Formula & Symmetry & Case & Method & Result \\
\hline
HfZrTi$_2$O$_8$ & #12 & -1% (100) biaxial strain & GGA-PBEsol & hole effective mass m$_h$* harmonically averaged over directions 2.180 m0; strain energy per atom 2.313 meV/atom; mean in-plane normal stress in the tension-positive convention -3.047 GPa \\
SrCd3F8 & Pm-3m & at 2 GPa & PET-OMat-S (machine-learned potential) & average volume per atom 14.2 Å^3/atom \\